| Crystal | Case | Theory | Remark | Result |
|---|---|---|---|---|
| amorphous InGaZnO4 | Zn atom (bonded to 4 O; 2.93 Å from the defect) at an O vacancy (charge 0; the missing O was bonded to 2 In and 2 Ga; nearest metals In at 1.6 Å, Ga at 2.0 Å, Ga at 2.4 Å, In at 2.6 Å and Zn at 2.9 Å) | HSE06 on r2SCAN geometries | such values missed their lab check; a learned potential made the glass | ⁶⁷Zn quadrupole coupling C_Q (eQV_zz/h) 30.7 MHz |
| a-GaZnO (Ga:Zn = 1:5) | Zn atom (bonded to 4 O; 3.03 Å from the defect) (the higher in coupling of 2 such) at an O vacancy holding two H (charge 0; as two H on metals; the missing O was bonded to 2 Ga and 1 Zn; nearest metals Ga at 1.7 Å, Zn at 1.9 Å, Ga at 2.9 Å, Zn at 3.4 Å and Zn at 3.6 Å) | HSE06 on r2SCAN geometries | such values missed their lab check; a learned potential made the glass; includes a lasting rearrangement of the glass | ⁶⁷Zn quadrupole coupling C_Q (eQV_zz/h) -18.0 MHz |
| amorphous In-Ga-Zn oxide (In:Ga:Zn = 1:1:2) | Zn atom (bonded to 5 O at 2.01 to 2.17 Å), defect-free, quenched sample 1 | r²SCAN | such values missed their lab check; a learned potential made the glass; the sign means little, as η is near 1 | ⁶⁷Zn quadrupole coupling C_Q (eQV_zz/h) -16.9 MHz; EFG tensor asymmetry 0.91 |
| amorphous In-Ga-Zn oxide (In:Ga:Zn = 5:1:6) | Zn atom (bonded to 5 O at 1.98 to 2.25 Å), defect-free, quenched sample 1 | LAK on r2SCAN geometries | such values missed their lab check; a learned potential made the glass; the sign means little, as η is near 1 | ⁶⁷Zn quadrupole coupling C_Q (eQV_zz/h) 13.2 MHz |
| amorphous In-Ga-Zn oxide (In:Ga:Zn = 2:1:1) | Zn atom (bonded to 3 O; to 4 O without the defect; 2.94 Å from the defect) at interstitial H (charge -1; as a hydroxyl; nearest metals Ga at 2.4 Å, In at 2.7 Å, In at 2.9 Å, Zn at 2.9 Å and In at 3.1 Å) | HSE06 on r2SCAN geometries | such values missed their lab check; a learned potential made the glass; the structure isn't a minimum in HSE06; it may ionize in a larger cell; metals trap two of the electrons, and in HSE06 such forms are almost never as stable as charge +1; includes a lasting rearrangement of the glass; the sign means little, as η is near 1 | ⁶⁷Zn quadrupole coupling C_Q (eQV_zz/h) 14.6 MHz |
| amorphous indium gallium zinc oxide with an atomic ratio of In:Ga:Zn = 2:1:2 | Zn atom (bonded to 3 O; to 4 O without the defect; 1.51 Å from the defect) at an O vacancy (charge 0; the missing O was bonded to 1 In and 3 Zn; nearest metals Zn at 1.5 Å, Zn at 1.6 Å, In at 2.0 Å, Zn at 3.1 Å and Ga at 3.6 Å) | HSE06 on r2SCAN geometries | such values missed their lab check; a learned potential made the glass | ⁶⁷Zn quadrupole coupling C_Q (eQV_zz/h) 17.6 MHz |
| amorphous In-Ga-Zn oxide (In:Ga:Zn = 3:1:2) | Zn atom (bonded to 4 O; 2.65 Å from the defect) at interstitial H (charge -1; as a hydroxyl; nearest metals Zn at 2.5 Å, Ga at 2.6 Å, Zn at 2.6 Å, Zn at 2.6 Å and In at 2.7 Å) | LAK on r2SCAN geometries | such values missed their lab check; a learned potential made the glass; it may ionize in a larger cell; metals trap two of the electrons, and in HSE06 such forms are almost never as stable as charge +1; includes a lasting rearrangement of the glass | ⁶⁷Zn quadrupole coupling C_Q (eQV_zz/h) 14.6 MHz |
| amorphous In-Zn oxide (In:Zn = 1:1) | Zn atom (bonded to 4 O at 1.94 to 2.04 Å), defect-free, quenched sample 4 | HSE06 on r2SCAN geometries | such values missed their lab check; a learned potential made the glass | ⁶⁷Zn quadrupole coupling C_Q (eQV_zz/h) 16.0 MHz |
| amorphous indium gallium zinc oxide with an atomic ratio of In:Ga:Zn = 1:1:4 | Zn atom (bonded to 5 O; 2.35 Å from the defect) at interstitial H (charge +1; as a hydroxyl; nearest metals Zn at 2.3 Å, Zn at 2.4 Å, Zn at 2.4 Å, In at 2.5 Å and Zn at 2.6 Å) | HSE06 on r2SCAN geometries | such values missed their lab check; a learned potential made the glass; includes a lasting rearrangement of the glass; the sign means little, as η is near 1 | ⁶⁷Zn quadrupole coupling C_Q (eQV_zz/h) -12.6 MHz |
| amorphous Ga-Zn oxide (Ga:Zn = 1:1) | Zn atom (bonded to 4 O at 1.95 to 2.08 Å) (the lower in coupling of 2 such), defect-free, quenched sample 2 | r2SCAN with semicore states | such values missed their lab check; a learned potential made the glass; the sign means little, as η is near 1 | ⁶⁷Zn quadrupole coupling C_Q (eQV_zz/h) -22.7 MHz |
| amorphous Ga-Zn oxide (Ga:Zn = 5:1) | Zn atom (bonded to 4 O at 1.97 to 2.10 Å), defect-free, quenched sample 2 | r2SCAN with semicore states | such values missed their lab check; a learned potential made the glass | ⁶⁷Zn quadrupole coupling C_Q (eQV_zz/h) 17.8 MHz |
| amorphous indium gallium zinc oxide with an atomic ratio of In:Ga:Zn = 1:3:6 | Zn atom (bonded to 4 O; 2.63 Å from the defect) at interstitial H (charge -1; as a hydroxyl; nearest metals Zn at 2.5 Å, Ga at 2.5 Å, In at 2.6 Å, Zn at 2.6 Å and Zn at 2.9 Å) | r²SCAN | such values missed their lab check; a learned potential made the glass; metals trap two of the electrons, and in HSE06 such forms are almost never as stable as charge +1; includes a lasting rearrangement of the glass | ⁶⁷Zn quadrupole coupling C_Q (eQV_zz/h) 20.1 MHz; EFG tensor asymmetry 0.50 |